First-principles data

disordered RuO2 layer on Ru(0001) with 3.8 OH per nm² (a model of ruthenium's native oxide) versus amorphous SiO2 with 4.1 OH per nm², initial uptake of bis(tert-butylimido)bis(dimethylamido)molybdenum with no inhibitor, 10 Pa precursor partial pressure / transition-state theory on r2SCAN+rVV10 (no better than guessing on published processes) (remark: this method missed its lab check on sticking probabilities; first steps on ideal surfaces, not a film's selectivity; one patch of a glass that a learned potential made; the slab has a lower form; this approach missed its lab check on selectivity; uptake on SiO2 may be too high; uptake on oxidised Ru may be too high) / log₁₀ of the uptake-rate ratio of oxidized Ru to SiO2 at 150 °C: 0.0 / log₁₀ of the uptake-rate ratio of oxidized Ru to SiO2 at 250 °C: 0.0 / log₁₀ of the uptake-rate ratio of oxidized Ru to SiO2 at 350 °C: 0.0